Computed values

Lu3Be2Si3 [Cmcm] by r2SCAN meta-GGA -> net magnetic moment μ 0.00 Bohr magnetons per atom
orthorhombic CsSrI3 (cesium strontium iodide) [Pnma, No. 62], (101) slab by r2SCAN meta-GGA -> E_surf 0.11 J/m2
trigonal CuMgCrTe3 (copper magnesium chromium telluride) [P3m1, No. 156] by r2SCAN+rVV10 -> average volume per atom 23.9 Å^3/atom
rhombohedral Sr7LaGe2V6O24 [R-3m, No. 166] by DFT (PBEsol) -> average volume per atom 11.2 Å^3/atom
orthorhombic PtBe2B2 (platinum beryllium boride) [Aea2, No. 41] by r2SCAN meta-GGA -> average volume per atom 8.9 Å^3/atom
chalcopyrite SnZnSb2 (101) surface by r2SCAN+rVV10 (remark: may be polar) -> E_surf 0.72 J/m2
monoclinic RuCrLaSrO6 [P2_1, No. 4] by r2SCAN meta-GGA -> average volume per atom 11.9 Å^3/atom
Li36Ni9Ge2O31 [C2] by r2SCAN+U -> enthalpy of formation -1.84 eV per atom
cubic CaMgCu4 intermetallic [F-43m, No. 216], (331) slab by r2SCAN meta-GGA -> E_surf 1.18 J/m2
tetragonal VO2 (vanadium oxide) [P4/mnc, No. 128] by r2SCAN+U -> net magnetic moment μ 0.00 Bohr magnetons per atom
tetragonal Co2GeS4 [I-4, No. 82] by r2SCAN meta-GGA -> ρ_calc 3.82 g cm⁻³, energy relative to competing phases 34 meV/atom, E_coh 4.04 eV per atom
Ba2RuTaO6 [Fm-3m] by r2SCAN meta-GGA -> enthalpy of formation -2.75 eV per atom
monoclinic InSbSe (010) surface [Pm, No. 6] by r2SCAN+rVV10 (remark: perhaps lowered by a distortion) -> E_surf 0.70 J/m2
tetragonal NbO2 (niobium oxide) [I4_1/a, No. 88] by HSE06 hybrid DFT -> calculated minimum vertical gap between the valence and conduction bands 1.57 eV
tetragonal Ba3Mn2Ni4As6 (barium manganese nickel arsenide) [I4/mmm, No. 139] by r2SCAN meta-GGA -> average volume per atom 21.2 Å^3/atom
monoclinic Al6FeCrZrHf3 [Pm, No. 6] by r2SCAN meta-GGA -> site magnetic moment (max.) 2.99 μ_B, μ_0M_s 0.00 T, absolute spin polarisation at the Fermi level 0.00 %, min(E_non-FM) − EFM -85 meV per magnetic atom